Simulation summary

## KLiTlTaSe₄ in I222
HSE06 results
formation enthalpy: -1.01 eV atom⁻¹

## Sc₂Pt₄Cu₂B in I4/mmm
r2SCAN+SOC results
formation enthalpy: -0.75 eV atom⁻¹

## ordered Mg₀.₇₅Zn₀.₂₅O in C2/m, +1.5% (100) biaxial strain, out-of-plane dimension fixed
HSE06 results
calculated energy gap: 4.89 eV

## MgLa₂SiO₆ in R3̄
EV93 results
orientationally averaged electronic relative permittivity ε_r,∞: 4.642
mean long-wavelength refractive index: 2.155
signed birefringence (n_ε − n_ω): -0.017

## Rb2MgCdF6 in Fm-3m
r2SCAN results
formation enthalpy: -3.14 eV atom⁻¹

## ordered In₀.₅Al₀.₅Bi in P4̄m2
HISS+SOC results
remark: doubtful: so small a gap may close between the k-points
calculated energy gap: 0.10 eV

## ordered RhBiSe₀.₅S₀.₅ in P2₁
r2SCAN results
formation enthalpy: -0.48 eV atom⁻¹

## V₃Hg in Pm3̄n
LDA results
calculated energy gap: 0.00 eV

## LiInCu₄ in F4̄3m
BEEF-vdW results
cell volume per atom: 14.9 Å^3/atom

## CsRb5Cl2Br4 in C2/m
r2SCAN+D3(BJ) results
m_e*: 0.40 mₑ

## ordered Mg₀.₆₂₅Cd₀.₁₂₅Zn₀.₂₅O in P4/mmm, P = 2.5 GPa
PBEsol results
remark: without LO-TO splitting
highest Γ-point phonon frequency: 648 1/cm

## Cs₂SN₂ in R3̄m
PBEsol results
directionally averaged hole effective mass (harmonic mean): 1.748 mₑ
shear modulus (VRH average): 9.95 GPa
Hill-averaged Young's modulus: 25.07 GPa
C11: 30.75 GPa
C12: 11.92 GPa

## Mg₃S₂Se in Immm
LDA results
cell volume per atom: 18.2 Å^3/atom

## Fe₃Ti₂Si in P3̄m1
PET-OMAD-S (machine-learned potential) results
shear modulus (VRH average): 118.6 GPa
Hill-averaged Young's modulus: 300.2 GPa
frequency of the highest optical mode at Γ in the computed cell: 322.3 1/cm
excess enthalpy over a mechanical mixture of Pm3̄m FeSi and Pm3̄m FeTi: -146.1 meV atom⁻¹
ν_H: 0.266
longitudinal sound velocity v_l (polycrystalline): 7.302 km/s

## ScSbCr2O6 in R3
PET-OMat-S (machine-learned potential) results
remark: not the ground state; without LO-TO splitting
highest Γ-point phonon frequency: 633 1/cm

## indium oxide in P6₃/mmc, P = 2 GPa
HSE06 results
lowest Γ-point phonon frequency excluding acoustic modes (imaginary reported as negative): 69.57 1/cm